Within HSE06-D3(BJ) on r2SCAN+rVV10 geometries, a bilayer of WSiGeN4 (N-Ge-N-W-N-Si-N from the bottom) on WSi2N4 midway between AbBcBbA BaAcAaB and AbBcBbA CbBaBbC stacking (sites lettered from the bottom, anions in capitals, strained to a common lattice) (remark: not checked against measurements) is found to have a potential step (top vacuum minus bottom vacuum) of 572.3 mV.
Within rev-vdW-DF2, the AbC BcA-stacked HfSSe/ZrS2 heterobilayer with HfSSe on top, ordered Se-Hf-S from the bottom (stacking notation starts at the bottom, capitals mark anions, common in-plane lattice imposed on the layers) (remark: not checked against measurements) is found to have a potential step (top vacuum minus bottom vacuum) of 65.0 mV, an interlayer shear mode of rigid layers of 10.9 cm⁻¹ and a wavenumber of the rigid-layer breathing mode of 33.8 cm⁻¹.
a bilayer of H-WSeTe (Te-W-Se from the bottom) on H-WSeTe (Se-W-Te from the bottom) in AbA BcB stacking (stacking listed bottom to top, anions in uppercase) was studied in optB86b-vdW (remark: not checked against measurements), where its potential step (top vacuum minus bottom vacuum) equals -29.9 mV, its interlayer shear mode of rigid layers equals 13.5 cm⁻¹, its wavenumber of the rigid-layer breathing mode equals 22.5 cm⁻¹, its splitting between the two highest valence bands at K equals 49 meV and its average electrostatic potential at the top-layer atoms relative to the bottom-layer atoms equals -26.7 mV.
an anti-aligned MgCl2-on-PtSe2 bilayer in the AbC AcB registry (stacking notation starts at the bottom, capitals mark anions, common in-plane lattice imposed on the layers) was studied in HSE06-D3(BJ) on r2SCAN+rVV10 geometries (remark: not checked against measurements), where its potential step (top vacuum minus bottom vacuum) equals 146.7 mV.
Within optB86b-vdW, a bilayer of ZrSSe (Se-Zr-S from the bottom) on HfSe2 in AbC BaC stacking (sites lettered from the bottom, anions in capitals, strained to a common lattice) (remark: not checked against measurements) is found to have a potential step (top vacuum minus bottom vacuum) of -87.9 mV, an interlayer shear mode of rigid layers of 13.8 cm⁻¹ and a wavenumber of the rigid-layer breathing mode of 31.2 cm⁻¹.
a 3-layer stack of α-In2Se3-type Ga2Se3 (fourfold side up) in AcBbA BaCcB CbAaC stacking (stacking listed bottom to top, anions in uppercase) was studied in optB86b-vdW (remark: not checked against measurements; rough, as the gap is nearly or fully closed), where its potential step (top vacuum minus bottom vacuum) equals 2118.7 mV and its out-of-plane 2D polarization (positive upward) equals 18.759 pC/m.
Within rev-vdW-DF2, a bilayer of boron phosphide on MoSSe (S-Mo-Se from the bottom) midway between AbA Ba and AbA Cb stacking (sites lettered from the bottom, anions in capitals, strained to a common lattice) (remark: not checked against measurements) is found to have a potential step (top vacuum minus bottom vacuum) of 899.5 mV.